First-principles data

When a Pbcn Hf0.5Zr0.5O2 (111) slab in vacuum (5 cation layers) (Miller indices referred to a 4.9 × 5.7 × 5.2 Å cell, alternating Hf and Zr planes, 4 H2O adsorbed per 48 Å² cell on each surface) is calculated with r2SCAN+rVV10 (remark: not checked against measurements; some molecules are loosely bound and turn easily; sensitive to the arrangement of H), the average metal–oxygen bond distance for O bonded to 2 cations on the side with the lower vacuum level is 1.99 Å, the average QTAIM atomic charge of O coordinated to 2 cations at the surface with the lower vacuum level is -1.28 e, the average metal–oxygen bond distance for O bonded to 3 cations on the side with the lower vacuum level is 2.10 Å, the average QTAIM atomic charge of O coordinated to 3 cations at the surface with the lower vacuum level is -1.34 e, the mean bond length of OH with 1 nearest-neighbour cation at the face of lower vacuum energy is 2.07 Å and the average Bader charge of OH bonded to 1 cation on the surface with the lower vacuum level is -0.69 e.

We ran r2SCAN+rVV10 on a substrate-free ZrO2 film 3 cation layers thick, cut parallel to the (110) plane of the tetragonal P42/nmc crystal (indexed with a = 3.6 Å, b = 3.6 Å, c = 5.2 Å, no adsorbates) (remark: not checked against measurements; the film left that phase as it relaxed, and what it became depends on the search) and found that its avg. bond length of surface O (CN = 2) is 2.03 Å, its average q_Bader of surface O bound to 2 cations is -1.27 e, its avg. bond length of surface O (CN = 3) is 2.11 Å and its average q_Bader of surface O bound to 3 cations is -1.33 e.

When a vacuum-separated HfO2 (201) slab containing 5 cation planes and constructed from the antipolar orthorhombic structure (space group Pbca) (indexed with a = 10.0 Å, b = 5.2 Å, c = 5.0 Å, no adsorbates) is calculated with r2SCAN+rVV10 (remark: not checked against measurements; it may have no barrier to the lower form; only metastable), the average metal–oxygen bond distance for O bonded to 2 cations on the side with the lower vacuum level is 2.04 Å, the average QTAIM atomic charge of O coordinated to 2 cations at the surface with the lower vacuum level is -1.31 e, the average metal–oxygen bond distance for O bonded to 3 cations on the side with the lower vacuum level is 2.12 Å and the average QTAIM atomic charge of O coordinated to 3 cations at the surface with the lower vacuum level is -1.30 e.

We ran r2SCAN+rVV10 on a free-standing (110) film of 4 cation layers cut from rutile (P42/mnm) GeO2 (at -2% biaxial strain, bare) (remark: not checked against measurements) and found that its avg. bond length of surface O (CN = 2) is 1.78 Å, its average q_Bader of surface O bound to 2 cations is -1.23 e, its avg. bond length of surface O (CN = 3) is 1.89 Å and its average q_Bader of surface O bound to 3 cations is -1.28 e.

We ran r2SCAN+rVV10 on a (010) slab in vacuum with 5 cation layers cleaved from bulk θ-Al2O3 (space group C2/m) (indexed with a = 11.8 Å, b = 2.9 Å, c = 5.6 Å, no adsorbates) (remark: not checked against measurements; it may have no barrier to the lower form; only metastable) and found that its mean d(M–O_2c) on the higher-E_vac face is 1.70 Å, its mean net atomic charge from Bader analysis for oxygen bonded to 2 cations at the surface with the higher vacuum energy level is -1.62 e, its mean d(M–O_3c) on the higher-E_vac face is 1.83 Å and its mean net atomic charge from Bader analysis for oxygen bonded to 3 cations at the surface with the higher vacuum energy level is -1.66 e.

When a freestanding anatase-phase (I41/amd) TiO2 nanosheet with (001) faces and 5 cation layers (bare surfaces) is calculated with r2SCAN+rVV10 (remark: not checked against measurements), the avg. bond length of surface O (CN = 2) is 1.97 Å, the average q_Bader of surface O bound to 2 cations is -1.09 e, the avg. bond length of surface O (CN = 3) is 1.94 Å and the average q_Bader of surface O bound to 3 cations is -1.19 e.